Calculated properties

sodium gold copper telluride (Na<sub>2</sub>AuCuTe<sub>2</sub>) in P-6m2 | GGA-PBEsol | elastic modulus C<sub>44</sub>: 8.21 GPa | Poisson's ratio (Hill): 0.321 | v<sub>L</sub> (polycrystal): 2.968 km s⁻¹ | transverse sound velocity v<sub>t</sub> of the polycrystalline aggregate: 1.525 km s⁻¹ | Debye temperature from elastic wave velocities: 174.1 K
VNO<sub>2</sub>F<sub>6</sub> in Cmmm | PET-OMat-S+D3(BJ) (machine-learned potential) | average volume per atom: 13.3 Å^3/atom
rubidium cadmium bromide (Rb<sub>2</sub>CdBr<sub>4</sub>) in I4/mmm, on the lattice of Rb2CrBr4 | HSE | computed minimum direct energy gap: 4.013 eV
Mg3SSeTe in Imm2 | r²SCAN | average volume per atom: 27.3 Å^3/atom
AlBN<sub>2</sub> in P3m1 | PET-OMat-S+D3(BJ) (machine-learned potential) | average volume per atom: 8.2 Å^3/atom
AuCs<sub>4</sub>Br<sub>2</sub>Cl in P2/m | mBEEF (remark: doubtful) | hole conductivity effective mass (directional harmonic mean): 2.692 m0
molybdenum arsenide (MoAs) in P-6m2, -3% uniaxial strain along [0001] | rMS-RPBEl | bulk resistivity × MFP, basal plane: 13.61 10⁻¹⁶ Ω m² | ρλ along the c-axis: 10.09 10⁻¹⁶ Ω m² | strain energy per atom: 14.19 meV per atom | tension-positive uniaxial stress: -9.441 GPa
half-Heusler BiRhZr | r²SCAN | hole conductivity effective mass (directional harmonic mean): 0.340 m0
barium copper oxide (BaCuO<sub>2</sub>) in Cmmm | MACE-MPA-0 (machine-learned potential) | maximum zone-centre phonon frequency ω<sub>max</sub> of the modelled cell: 400.3 cm^-1
vanadium hafnium niobium carbide (VHf<sub>2</sub>NbC<sub>4</sub>) in Cmmm | HSE | electronic DOS in a window of about ±0.2 eV centered on the Fermi energy: 0.314 states/eV per atom
Al<sub>4</sub>PN<sub>2</sub>Sb in P-4m2 | MACE-MPA-0 (machine-learned potential) | elastic modulus C<sub>44</sub>: 54.53 GPa | Poisson's ratio (Hill): 0.337 | v<sub>L</sub> (polycrystal): 6.845 km s⁻¹ | transverse sound velocity v<sub>t</sub> of the polycrystalline aggregate: 3.392 km s⁻¹ | Debye temperature from elastic wave velocities: 447.1 K
magnesium silver indium selenide (Mg<sub>2</sub>AgInSe<sub>4</sub>) in I-42m, at 4 GPa | r2SCAN0 | computed minimum direct energy gap: 3.335 eV
barium zinc germanide (BaZnGe) in P6<sub>3</sub>/mmc, +2.4% biaxial strain in the (0001) plane, other dimensions held | rMGGAC | electronic DOS in a window of about ±0.2 eV centered on the Fermi energy: 0.127 states/eV per atom
HfZr4Cu in P4/mmm | PET-MAD-S 1.6 (machine-learned potential) | average volume per atom: 21.2 Å^3/atom
ThNF in R-3m | r²SCAN | average high-frequency dielectric constant: 4.916 | static refractive index n(0) averaged over directions: 2.217 | n<sub>e</sub> − n<sub>o</sub>: -0.269
ordered InP<sub>0.2</sub>As<sub>0.8</sub> in I-4m2, +1.2% biaxial strain in the (001) plane | GGA-PBEsol (remark: without LO-TO splitting) | maximum zone-center phonon frequency (no LO-TO splitting): 294 cm^-1
CoAg<sub>5</sub> intermetallic in P4/mmm | r²SCAN | ΔH<sub>f</sub>: 0.17 eV/atom
magnesium lanthanum palladium germanide (MgLaPd<sub>2</sub>Ge) in I-4m2 | DFT-LDA | ΔH<sub>f</sub>: -0.72 eV/atom
Pb<sub>2</sub>OFBr in Cmme | SevenNet-0+D3(BJ) (machine-learned potential) | maximum zone-centre phonon frequency ω<sub>max</sub> of the modelled cell: 420.4 cm^-1
W<sub>2</sub>Mo<sub>2</sub>Se<sub>3</sub>S<sub>5</sub> in Cm | vdW-DF2 | average volume per atom: 21.4 Å^3/atom
Au<sub>2</sub>CuSn intermetallic in R3m | rev-vdW-DF2 | average volume per atom: 19.1 Å^3/atom
Al3As2Bi in P3m1, on the lattice of Al3As2Sb | HSE | computed minimum direct energy gap: 0.791 eV
NbVN2 in Pmm2, 3 + 3 superlattice | PET-MAD-S 1.6 (machine-learned potential) | ΔH<sub>f</sub>: -1.31 eV/atom
In<sub>3</sub>NAsSb in P3m1 | GGA-PBEsol (remark: doubtful) | room-temperature resistivity: 111.7 μΩ-cm